orthorhombic C₆H₄N₄S (space group Pbcn) / r2SCAN with spin–orbit coupling / valence spin splitting 0.00 meV / valence spin splitting coefficient α 0.00 eV Å / conduction spin splitting 0.00 meV / conduction spin splitting coefficient α 0.00 eV Å
SrPtGe (space group I41md) / r2SCAN / elastic constant (C11) 130 GPa / elastic constant (C12) 38.2 GPa / elastic constant (C13) 65.3 GPa / elastic constant (C33) 158 GPa / elastic constant (C44) 30.7 GPa / elastic constant (C66) 27.8 GPa